Computed values

formula & space group & system & method & remark & result \\
\hline
zinc blende GaN co-doped with 8.33% Ca and 8.33% Ti on the cation sites & - & fully relaxed Ga$_{40}$Ca$_4$Ti$_4$N$_{48}$ supercell, one special quasi-random structure & r²SCAN+rVV10 & the same calculation in HSE06 missed its lab check & calculated band gap (counting any defect levels) 1.90 eV \\
P42/nmc-phase HfO$_2$ whose cation sites are 6.25% Gd and whose anion sites are 3.12% F & - & fully relaxed Hf$_{30}$Gd$_2$O$_{62}$F$_2$ supercell, one special quasi-random structure & r²SCAN+rVV10 & not checked against measurements; the tetragonal cell is distorted, and is tetragonal only on average; 4f levels left out & calculated band gap (counting any defect levels) 5.00 eV \\
w-GaN:B with B at 8.33% of cation sites & - & (0001) thin film, -3% epitaxial strain, one Ga$_{44}$B$_4$N$_{48}$ SQS supercell, lowest unconstrained path found for ferroelectric switching of 48 f.u. & HSE06 on r²SCAN+rVV10 geometries & - & calculated band gap (at the transition state) 3.37 eV \\
cadmium zirconate (CdZrO$_3$) & R3c & - & DD-PBE0 on r²SCAN+rVV10 geometries & - & calculated band gap 4.42 eV \\
Be-doped zinc-blende ZnO (50% of cations replaced) & - & fully relaxed Zn$_{24}$Be$_{24}$O$_{48}$ supercell, one special quasi-random structure & HSE06 on r²SCAN+rVV10 geometries & this method missed its lab check & calculated band gap (counting any defect levels) 4.26 eV \\
(Na, Al)-codoped ZnO in the rocksalt structure (16.7% and 16.7% of cation sites, respectively) & - & fully relaxed Zn$_{32}$Na$_8$Al$_8$O$_{48}$ supercell, one special quasi-random structure & HSE06 on r²SCAN+rVV10 geometries & this method missed its lab check & calculated band gap (counting any defect levels) 3.36 eV \\
Zn-doped antipolar orthorhombic Pbca ZrO$_2$ with 3.12% Zn on the cation sites and 1.56% charge-compensating O vacancies on the O sites & - & fully relaxed Zr$_{31}$ZnO$_{63}$ supercell, one special quasi-random structure & HSE06 on r²SCAN+rVV10 geometries & not checked against measurements & calculated band gap (counting any defect levels) 5.11 eV \\
wurtzite-structure AlN containing 12.5 at.% magnesium and 12.5 at.% hafnium relative to total cations & - & 0 GPa, one Al$_{36}$Mg$_6$Hf$_6$N$_{48}$ quasirandom supercell, lowest of the unconstrained ferroelectric switching paths found, 48 formula units & HSE06 on r²SCAN+rVV10 geometries & - & calculated band gap (at the transition state) 3.69 eV \\
tetragonal (P42/nmc) phase of HfO$_2$ doped with Sr on 3.12% of cation sites, with 1.56% of the O sites vacant for charge compensation & - & lattice-matched to the polar phase's (001) plane under -3% biaxial strain, own minimum-energy orientation, cation disorder from a single Hf$_{31}$SrO$_{63}$ SQS & LDA & not checked against measurements; the tetragonal cell is distorted, and is tetragonal only on average & calculated band gap (counting any defect levels) 4.06 eV \\
P21/c-phase Hf$_{0.5}$Zr$_{0.5}$O$_2$ with 6.25% of the cation sites taken by La and 3.12% of the anion sites taken by F & - & fully relaxed Hf$_{15}$Zr$_{15}$La$_2$O$_{62}$F$_2$ supercell, one special quasi-random structure & r²SCAN+rVV10 & not checked against measurements & calculated band gap (counting any defect levels) 4.38 eV \\
bilayer PtSe$_2$ (antiparallel, AbC AcB stacking) & - & anion sites in capitals, lowest plane first, at a biaxial strain of +2% & rev-vdW-DF2 with spin-orbit coupling & not checked against measurements & calculated band gap 0.35 eV \\
Pca2₁ Hf$_{0.5}$Zr$_{0.5}$O$_2$ with 3.12% Mg on cation sites, compensated by vacancies on 1.56% of O sites & - & (001) film, -2% biaxial strain, Zr$_{16}$Hf$_{15}$MgO$_{63}$ SQS cell, homogeneous polarization switching via Pbcm with O crossing the cation planes & HSE06 on r²SCAN+rVV10 geometries & - & calculated band gap (at the transition state) 5.05 eV \\
Pca2₁ HfO$_2$ with 3.12% Ca on cation sites, compensated by vacancies on 1.56% of O sites & - & (111) film, -2% biaxial strain, Hf$_{31}$CaO$_{63}$ SQS cell, homogeneous polarization switching with polar and spacer layers interchanged & HSE06 on r²SCAN+rVV10 geometries & - & calculated band gap (at the transition state) 5.52 eV \\
zinc blende Al$_{0.75}$Sc$_{0.25}$N with O on 12.5% of the anion sites and compensating vacancies on 4.17% of the cation sites & - & fully relaxed Al$_{34}$Sc$_{12}$N$_{42}$O$_6$ supercell, one special quasi-random structure & HSE06 on r²SCAN+rVV10 geometries & this method missed its lab check & calculated band gap (counting any defect levels) 3.04 eV \\
Ce-doped t-ZrO$_2$ (P42/nmc, 6.25% Ce on cation sites) & - & lattice-matched to the polar phase's (111) plane under -2% biaxial strain, own minimum-energy orientation, cation disorder from a single Zr$_{30}$Ce$_2$O$_{64}$ SQS & PBEsol & not checked against measurements & calculated band gap (counting any defect levels) 2.49 eV \\
w-ZnO:Be with Be at 4.17% of cation sites & - & fully relaxed Zn$_{46}$Be$_2$O$_{48}$ supercell, one special quasi-random structure & r²SCAN & the same calculation in HSE06 missed its lab check & calculated band gap (counting any defect levels) 1.38 eV \\
a (001) superlattice of rutile TiO2 and GeO2 & - & 1 and 3 cation planes in turn, stress-free, space group Cmmm & DD-PBE0 on r²SCAN+rVV10 geometries & not checked against measurements & calculated band gap 3.67 eV \\
(Ca, Zr)-codoped Al$_{0.75}$Sc$_{0.25}$N in the rocksalt structure (4.17% and 4.17% of cation sites, respectively) & - & fully relaxed Al$_{32}$Sc$_{12}$Zr$_2$Ca$_2$N$_{48}$ supercell, one special quasi-random structure & r²SCAN & the same calculation in HSE06 missed its lab check & calculated band gap (counting any defect levels) 1.61 eV \\
Pca2₁ Hf$_{0.5}$Zr$_{0.5}$O$_2$ with 6.25% Zn on cation sites, compensated by vacancies on 3.12% of O sites & - & fully relaxed Hf$_{15}$Zr$_{15}$Zn$_2$O$_{62}$ supercell, one special quasi-random structure & HSE06 & not checked against measurements & calculated band gap (counting any defect levels) 5.25 eV \\
180° domain wall on the (100) plane of Pca2_1 Hf$_{0.5}$Zr$_{0.5}$O$_2$ & - & with the tetragonal pattern reversed and the polar layers in register, cations ordered in planes that alternate along c, at +1% biaxial strain across the polar axis & HSE06 on r²SCAN+rVV10 geometries & not checked against measurements & calculated band gap (of a single domain, on the supercell's k-mesh) 5.60 eV; calculated band gap (with the walls, on the supercell's k-mesh) 5.36 eV; VBM shift relative to a single domain 0.22 eV; conduction band edge relative to a single domain's -0.03 eV \\
wurtzite Al0.75Sc0.25N with Hf on 6.25% of the cation sites and compensating vacancies on 2.08% of the cation sites & - & stress-free, one quasi-random Al32Sc12Hf3N48 cell & HSE06 & this method missed its lab check & calculated band gap (counting any defect levels) 3.75 eV \\
tetragonal (P42/nmc) Hf0.5Zr0.5O2 with Ca on 3.12% of the cation sites and compensating vacancies on 1.56% of the O sites & - & clamped to the polar phase's (111) plane at 0% biaxial strain, in its own lowest orientation, one quasi-random Zr16Hf15CaO63 cell & HSE06 on r²SCAN+rVV10 geometries & not checked against measurements & calculated band gap (counting any defect levels) 5.64 eV \\
zinc blende GaN co-doped with 16.7% Mg and 16.7% Ti on the cation sites & - & fully relaxed Ga$_{32}$Mg$_8$Ti$_8$N$_{48}$ supercell, one special quasi-random structure & PBEsol & the same calculation in HSE06 missed its lab check & calculated band gap (counting any defect levels) 1.95 eV \\
wurtzite Ga0.75Sc0.25N with Gd on 8.33% of the cation sites & - & stress-free, one quasi-random Ga32Sc12Gd4N48 cell, uniform polarization reversal through the layered hexagonal structure & HSE06 on r²SCAN+rVV10 geometries & 4f levels left out & calculated band gap (at the transition state) 2.51 eV \\